Simulation summary

| Compound | Case | Theory | Remark | Distance from Ir to its nearest neighbor [Å] |
|---|---|---|---|---|
| single Ir impurity in phosphosilicate glass at 1 P : 8 Si | q = +2, ensemble mean over amorphous models, lowest-energy site in each | r²SCAN | this method missed its lab check; the glass is a bond-switching model | 2.00 |